formula; case; method; remark; etch product desorption energy [eV]
(110) ZnF2 with one additional ZnF2 unit; reaction Zn(Me2amd)* + F* → ZnF(Me2amd)(g) (Me2amd = N,N'-dimethylacetamidinate) at the added Zn atom (originally bonded to 5 F), in-plane supercell area: 1.65 nm2; RPBE//r2SCAN+rVV10; not checked against measurements; 0.11